Calculated properties

Na2FrAsS4 (I-42m, No. 121) was studied in r²SCAN, where its lowest optical phonon at the zone centre (negative if imaginary) equals 41.85 cm⁻¹, its mean electronic relative permittivity equals 3.566, its long-wavelength refractive index (mean over directions) equals 1.888 and its birefringence (extraordinary less ordinary index) equals 0.020.